First-principles data

Task: estimate the MACE-MPA-0 (machine-learned potential) result for substitutional strontium on the uranium site (SrU) in cubic USi₃ (space group Pm3̄m) (1/8 substitution).
Answer: substitution energy 3.69 eV

Q: What does vdW-DF3-opt2 give for Se substituting for Te (site 1 of 3) in W3MoS5Te3 (space group P3m1) (1 in 9) (remark: doubtful: it includes the strain energy of another functional's geometry)?
A: The substitution energy is -0.97 eV.

Q: What does PET-OMat-S (machine-learned potential) give for Ni substituting for Pd in Pd6S (space group P-31c) (1 in 36)?
A: The substitution energy is 0.32 eV.

Q: What does hybrid DFT (HSE06) give for substitutional molybdenum on the aluminum site (MoAl) in monoclinic WAlO₄ (space group C2/m) (1/8 substitution) (remark: doubtful: the cells may differ in a second way, such as a distortion that only some of them made, so their differences needn't come from the stated change)?
A: The substitution energy is 4.39 eV.

Task: estimate the hybrid DFT (HSE06) result for substitutional nickel on the silicon site (NiSi) in hexagonal BaSi₂ (space group P6/mmm) (1/24 substitution) (remark: doubtful).
Answer: substitution energy -1.58 eV

Q: What does DFT (r2SCAN) give for substitutional hafnium on the scandium site (HfSc) in tetragonal Sc₂RuBi (space group P4/mmm) (1/16 substitution)?
A: The substitution energy is 0.51 eV.

Task: estimate the OFR2 result for substitutional cadmium on the antimony site (CdSb) in tetragonal TiPd₅Sb (space group P4/mmm) (1/4 substitution) (remark: doubtful: it includes the strain energy of another functional's geometry).
Answer: substitution energy -0.03 eV

Q: What does rev-vdW-DF2 give for substitutional phosphorus on the sulfur site (PS) (site 1 of 2) in rhombohedral TaS₂H (space group R3m) (1/14 substitution)?
A: The substitution energy is 2.42 eV.

Q: What does MACE-MPA-0 (machine-learned potential) give for substitutional silver on the mercury site (AgHg) in monoclinic CdHgZnS₃ (space group P2₁) (1/6 substitution)?
A: The substitution energy is 0.34 eV.

Task: estimate the DFT-PBEsol result for substitutional aluminum on the cobalt site (AlCo) in tetragonal Cr₂Co (space group I4/mmm) (1/9 substitution).
Answer: substitution energy 0.05 eV

Q: What does hybrid DFT (HSE06) give for substitutional niobium on the scandium site (NbSc) in trigonal ScZrSnC (space group P3̄m1) (1/8 substitution)?
A: The substitution energy is 0.32 eV.

Task: estimate the DFT (r2SCAN) result for Ba substituting for La in LaYO3 (space group P-6m2) (1 in 6).
Answer: substitution energy 4.40 eV

Task: estimate the hybrid DFT (HSE06) result for substitutional niobium on the zirconium site (NbZr) (site 1 of 2) in orthorhombic ZrNiSi (space group Imm2) (1/8 substitution) (remark: doubtful: it includes the strain energy of another functional's geometry).
Answer: substitution energy 0.64 eV

Q: What does r²SCAN+SOC give for Nb substituting for Ta (next to 2 Mo, 2 Ta and 4 W) in Ta3W3Mo2 (space group Amm2) (1 in 12) (remark: doubtful: it includes the strain energy of another functional's geometry)?
A: The substitution energy is 0.08 eV.

Task: estimate the DFT (r2SCAN) result for Pb substituting for Bi in Pd2AuBi (space group Fm-3m) (1 in 8) (remark: doubtful).
Answer: substitution energy -0.32 eV

Task: estimate the DFT (LDA) result for substitutional iridium on the calcium site (IrCa) in titanite-type CaGe₂O₅ (space group C2/c) (1/4 substitution) (remark: doubtful: it includes the strain energy of another functional's geometry).
Answer: substitution energy 9.27 eV

Task: estimate the DFT (r2SCAN) result for substitutional manganese on the iron site (MnFe) in CsCl-type FeSi (1/16 substitution).
Answer: substitution energy -0.26 eV

Task: estimate the DFT-PBEsol result for Tl substituting for Cd in CdIn2O4 (space group I41/amd) (1 in 4).
Answer: substitution energy 1.13 eV

Task: estimate the DFT-PBEsol result for substitutional germanium on the silicon site (GeSi) in orthorhombic UNi₂Si₂ (space group Fmmm) (1/12 substitution).
Answer: substitution energy 0.54 eV

Q: What does PET-MAD-S 1.6 (machine-learned potential) give for Cd substituting for In in Rh2PtIn (space group I4/mmm) (1 in 8)?
A: The substitution energy is 0.76 eV.

Q: What does r²SCAN+SOC give for substitutional copper on the gold site (CuAu) in orthorhombic LaYAuSi₃ (space group Fmmm) (1/4 substitution) (remark: doubtful: it includes the strain energy of another functional's geometry)?
A: The substitution energy is 0.60 eV.

Task: estimate the DFT (r2SCAN) result for substitutional tin on the gallium site (SnGa) (site 1 of 5) in orthorhombic InGa₅P₂As₄ (space group Pmm2) (1/10 substitution) (remark: doubtful).
Answer: substitution energy 1.74 eV

Task: estimate the hybrid DFT (HSE06) result for substitutional tellurium on the phosphorus site (TeP) (4-fold site) in monoclinic LiP (space group P2₁/c) (1/32 substitution) (remark: doubtful: it includes the strain energy of another functional's geometry).
Answer: substitution energy 1.27 eV

Task: estimate the rVV10 result for substitutional scandium on the hafnium site (ScHf) in trigonal HfSn₃S₇Te (space group P3m1) (1/4 substitution).
Answer: substitution energy 0.09 eV

Q: What does DFT-PBEsol give for substitutional chromium on the vanadium site (Cr_V) (6-fold site) in rhombohedral Ta₄V₉ (space group R3̄m) (1/36 substitution)?
A: The substitution energy is -0.15 eV.

Task: estimate the r²SCAN+rVV10 result for substitutional nickel on the iron site (NiFe) in tetragonal WFePd₆ (space group P4/mmm) (1/4 substitution).
Answer: substitution energy 0.06 eV

Task: estimate the hybrid DFT (HSE06) result for substitutional gold on the platinum site (AuPt) (next to 4 Pd and 8 Pt) in tetragonal MoPt₆Pd (space group P4/mmm) (1/24 substitution).
Answer: substitution energy 0.42 eV

Task: estimate the MACE-MPA-0 (machine-learned potential) result for substitutional lead on the barium site (PbBa) in orthorhombic BaTeS₃ (space group Pnma) (1/8 substitution).
Answer: substitution energy 3.81 eV

Q: What does r²SCAN+SOC give for substitutional aluminum on the cadmium site (AlCd) in rhombohedral CdZn₃Te₄ (space group R3m) (1/4 substitution) (remark: doubtful: it includes the strain energy of another functional's geometry)?
A: The substitution energy is 1.19 eV.

Q: What does PET-OMat-S (machine-learned potential) give for substitutional lutetium on the tin site (LuSn) in trigonal IrSn (space group P3̄m1) (1/18 substitution)?
A: The substitution energy is -0.92 eV.

Task: estimate the r²SCAN+rVV10 result for substitutional arsenic on the tellurium site (AsTe) in B8 MgTe (1/24 substitution).
Answer: substitution energy 1.73 eV

Task: estimate the DFT (r2SCAN) result for substitutional sulfur on the nitrogen site (SN) (next to 3 Hf and 3 Zr) in monoclinic Hf₃ZrC₃N (space group Cm) (1/6 substitution) (remark: doubtful).
Answer: substitution energy 1.58 eV